DFT results

PBEsol predicts that InGa2AlSb4 (Pmm2) (under -1.6% of biaxial strain in the (001) plane ({001} on the underlying tetragonal axes)) has a lattice parameter along the a axis of 4.333 angstrom, a cell length b of 4.337 angstrom and a unit cell dimension c of 12.62 angstrom.
r2SCAN gives a substitutional boron dopant in hcp Ag (P6$_3$/mmc, no. 194) (1/36 substitution) a lattice parameter along the a axis of 2.908 angstrom, a unit cell dimension c of 4.756 angstrom, an average distance from the dopant site to its 12 nearest neighbors of 3.006 angstrom and a per-atom volume change ΔV/V$_0$ of 0.075 %.